Computed values

CHCCH* on Ni/Si-terminated NiSi(111) / rev-vdW-DF2 (remark: this method missed its lab check) / formation energy (reference species: CH4(g), H2(g)): 3.23 eV
Mo(N(CH3)2)3 adsorbed on Si-terminated tetragonal MoSi2(112) precovered with 14.5 Si per nm², 1.65 nm² cell / r2SCAN+rVV10//rev-vdW-DF2 (remark: the same calculation in rev-vdW-DF2 missed its lab check on clean surfaces; the surface itself rearranges; an adsorbed state may be short-lived; the search may have missed a lower arrangement of the layer) / formation energy referenced to solid Mo and gas-phase CH4, NH3 and H2: 5.44 eV / ΔΔE_ads vs. clean surface (positive = weaker binding): 2.04 eV
O interstitial in amorphous In-Ga-O (In:Ga = 1:1), site relaxing to a peroxide at q = 0, d(O–Ga) = 2.00 Å and d(O–In) = 2.16 Å on the first O, d(O–In) = 2.22, 2.34, 2.53 Å on the second, E_F = E_CBM, μ_O = ½E(O2) / HISS (remark: a learned potential made the glass; not checked against measurements, and a related check on crystals missed; a single hole may be bound too weakly; one site in one model) / formation energy in charge state -1: 0.06 eV
O* on Ru(0001) with 5.0 pre-adsorbed O* per nm², in-plane cell area 1.59 nm² / RPBE//rev-vdW-DF2 (remark: the same calculation in rev-vdW-DF2 missed its lab check on clean surfaces) / formation energy (reference species: H2O(g), H2(g)): 0.40 eV
interstitial H near the interface of amorphous Al2O3 on amorphous InGaZn4O7, 4.5 Å into the amorphous Al2O3 from interface 1, bonded to 1 O at charge +1, bonded to 2 Al at charge -1, Fermi level at the VBM of amorphous InGaZn4O7, against H2 molecules / r2SCAN (remark: one site in one model; not checked against measurements) / defect formation energy in charge state +1: -2.15 eV / defect formation energy in charge state 0: 2.36 eV / defect formation energy in charge state -1: 3.40 eV
one F atom replacing one O atom in amorphous In-Ga-Zn oxide (In:Ga:Zn atomic ratio 1:1:4), mean over sites, Fermi level at the conduction band minimum, against ½F2 and ½O2 / HSE06 (relaxed in HSE06) (remark: a learned potential made the glass; not checked against measurements; some of its traps are shallow in r2SCAN, and may ionise in a larger cell) / formation energy in charge state -1: 0.66 eV
one F atom replacing one O atom in amorphous In-Ga-Zn oxide (In:Ga:Zn atomic ratio 1:4:1), in place of an O atom that had three Ga neighbors at 1.88, 1.89 and 2.00 Å, Fermi level at the bottom of the conduction band, with 1/2 F2 and 1/2 O2 as references / DD-PBE0 (remark: a learned potential made the glass; not checked against measurements; one site in one model; may include the glass's own relaxation; includes a lasting rearrangement of the glass) / formation energy in charge state +1: 0.14 eV
CN adsorbed on Al/Ni-terminated NiAl(110) precovered with 6.4 CN per nm², in-plane cell area 0.94 nm² / rev-vdW-DF2 (remark: this method missed its lab check on clean surfaces; the layer rearranges into a higher form than its reference, and a lower one may exist) / E_f [CH4(g)/NH3(g)/H2(g) reference]: 3.10 eV / ΔΔE_ads vs. clean surface (positive = weaker binding): 0.83 eV
atomic H adsorbed on Mo(321) precovered with 9.0 Cl per nm², 1.11 nm² cell / optB88-vdW//rev-vdW-DF2 (remark: the same calculation in rev-vdW-DF2 missed its lab check on clean surfaces) / formation energy relative to H2(g): -0.38 eV / ΔΔE_ads vs. clean surface (positive = weaker binding): 0.37 eV
single F-for-O substitution in an amorphous InGaZnO4 model obtained by cooling at 270 K ps⁻¹, E_F = E_CBM, chemical potentials from ½F2 and ½O2, O site with bonds of 1.83 Å to Ga, 2.02 Å to Zn, and 2.14 and 2.21 Å to In before substitution / HSE06 (remark: a learned potential made the glass; not checked against measurements; one site in one model) / formation energy in charge state +1: -0.13 eV
N vacancy near the interface of a Si3N4 layer on the polar faces of Al0.25Ga0.75N, Si3N4/Al0.25Ga0.75N interface #2 (N-polar, (000-1)), 4.0 Å on the amorphous Si3N4 side, bonded to 3 Si, E_F at the valence-band top of Al0.25Ga0.75N, N2 molecules as reference / r2SCAN (remark: one site in one model; not converged with the cell's size; not checked against measurements) / defect formation energy in charge state +3: -3.18 eV
a Ge vacancy near the interface of SiO2 on Si0.75Ge0.25(001) strained to Si, 0.5 Å into the Si0.75Ge0.25 from interface 1, at a site bonded to 1 Ge + 3 Si, Fermi level at the VBM of Si0.75Ge0.25, against Ge / HISS (remark: one site in one model; includes a wider rearrangement of the stack; a lower state of another sort isn't counted; not checked against measurements) / defect formation energy in charge state -2: 4.46 eV
one N atom replacing one O atom in amorphous In-Ga-Zn oxide (In:Ga:Zn atomic ratio 4:2:3), in place of an O atom that had three In neighbors at 2.07, 2.10 and 2.17 Å, Fermi level at the bottom of the conduction band, with 1/2 N2 and 1/2 O2 as references / HSE06 (remark: a learned potential made the glass; not checked against measurements, and a related check on crystals missed; a single hole may be bound too weakly; one site in one model) / formation energy in charge state 0: 4.68 eV
TiCpCl2 adsorbed on Si-terminated C54-TiSi2(111) / RPBE//rev-vdW-DF2 (remark: the same calculation in rev-vdW-DF2 missed its lab check) / formation energy referenced to solid Ti and gas-phase CH4, HCl and H2: 3.33 eV
adsorbed COOH on Rh(111) with preadsorbed CO at 9.9 per nm², in-plane cell area 1.01 nm² / optB88-vdW//rev-vdW-DF2 (remark: the same calculation in rev-vdW-DF2 missed its lab check on clean surfaces) / E_f [H2O(g)/CH4(g)/H2(g) reference]: 1.69 eV / ΔΔE_ads vs. clean surface (positive = weaker binding): 0.60 eV
CHCO/W(110) adsorption system / r2SCAN+rVV10//rev-vdW-DF2 (remark: the same calculation in rev-vdW-DF2 missed its lab check) / E_f [CH4(g)/H2O(g)/H2(g) reference]: 0.99 eV
Rh(cyclo[CCHCHCHCH]) adsorbed on Al/Rh-terminated RhAl(110) / RPBE//rev-vdW-DF2 (remark: the same calculation in rev-vdW-DF2 missed its lab check) / formation energy E_f with respect to solid rhodium and gaseous CH4 and H2: 7.50 eV
Co(iPr-amd) adsorbed on Co/Si-terminated CoSi(100), iPr-amd: N,N'-diisopropylacetamidinate / r2SCAN+rVV10//rev-vdW-DF2 (remark: the same calculation in rev-vdW-DF2 missed its lab check; the energy of spin polarization is rev-vdW-DF2's; the slab's lower magnetic state isn't used) / formation energy referenced to solid Co and gas-phase CH4, NH3 and H2: 6.34 eV
SiH2Cl/NiSi2(111) (Si-terminated) / optB88-vdW//rev-vdW-DF2 (remark: the same calculation in rev-vdW-DF2 missed its lab check) / E_f [SiH4(g)/HCl(g)/H2(g) reference]: -1.58 eV
Hf(CH3NCH2)* on Hf/N-terminated HfN(100) / optB88-vdW//rev-vdW-DF2 (remark: the same calculation in rev-vdW-DF2 missed its lab check; the program warned about an electronic state) / formation energy referenced to solid Hf and gas-phase CH4, NH3 and H2: 1.99 eV
Ti(HN(CH3)2)(N(CH3)2)2(NH2)Cp adsorbed on N/Ti-terminated TiN(100) / optB88-vdW//rev-vdW-DF2 (remark: the same calculation in rev-vdW-DF2 missed its lab check) / formation energy referenced to solid Ti and gas-phase CH4, NH3 and H2: 7.15 eV
SiCl2I/Mo5Si3(110) (Si-terminated) / RPBE//rev-vdW-DF2 (remark: the same calculation in rev-vdW-DF2 missed its lab check) / formation energy w.r.t. HCl(g) + SiH4(g) + HI(g) + H2(g): -1.76 eV
interstitial O2 molecule in a-GaZnO with Ga:Zn = 1:2, adjacent to a void, where the charge 0 state is a triplet O2 molecule with no metal bound to either O, Fermi energy at the conduction band edge, relative to gaseous O2 / r2SCAN (remark: a learned potential made the glass; not checked against measurements, and a related check on crystals missed; without dispersion; one site in one model; includes a lasting rearrangement of the glass) / formation energy in charge state -1: -0.45 eV / formation energy in charge state -2: -0.72 eV
one N atom replacing one O atom in amorphous In-Ga-Zn oxide (In:Ga:Zn atomic ratio 3:2:1), Fermi level at the conduction band edge, reference states ½N2 and ½O2, oxygen site with original nearest neighbors Zn (2.01 Å) and In (2.04, 2.10 Å) / HISS (remark: a learned potential made the glass; not checked against measurements, and a related check on crystals missed; one site in one model) / formation energy in charge state +1: 5.77 eV / formation energy in charge state -1: 3.34 eV